SevenNet-l3i5 (machine-learned potential) run on ScAlN2 (P3m1, trigonal), under biaxial strain of +2.4% in the (0001) plane, other dimensions fixed finished: lowest zone-centre optic mode frequency (negative when imaginary) = 196.4 1/cm
GFN1-xTB (tight binding) run on B2NP (P-4m2, tetragonal) finished: lowest zone-centre optic mode frequency (negative when imaginary) = 232.3 1/cm